First-principles data

rhombohedral-stacked WS2 bilayer in the AbA BcB configuration, at -1% biaxial strain, sites lettered from the bottom, anions in capitals by optB86b-vdW (remark: not checked against measurements) => dipole potential step (upper vacuum relative to lower vacuum) -53.8 mV, interlayer shear mode frequency in the rigid-layer approximation 16.9 1/cm, rigid-layer breathing mode frequency 28.9 1/cm, energy spacing between the highest and second-highest valence bands at K 60 meV, atom-averaged electrostatic potential of the upper layer minus that of the lower layer -52.4 mV
α-In2Se3 homobilayer in the AcBbA BcCaB configuration with both tetrahedrally coordinated sides at the interface, at -2% biaxial strain, sites lettered from the bottom, anions in capitals by rev-vdW-DF2 (remark: not checked against measurements; a layer's own planes slip at some shifts, so it may keep its form only by symmetry) => dipole potential step (upper vacuum relative to lower vacuum) -15.3 mV, interlayer shear mode frequency in the rigid-layer approximation 11.2 1/cm, rigid-layer breathing mode frequency 20.5 1/cm, atom-averaged electrostatic potential of the upper layer minus that of the lower layer -15.8 mV
a bilayer of H-MoSTe (Te-Mo-S from the bottom) on WSe2 in AbA BcB stacking, sites lettered from the bottom, anions in capitals, strained to a common lattice by rev-vdW-DF2 (remark: not checked against measurements) => dipole potential step (upper vacuum relative to lower vacuum) -1405.7 mV, interlayer shear mode frequency in the rigid-layer approximation 14.5 1/cm, rigid-layer breathing mode frequency 26.7 1/cm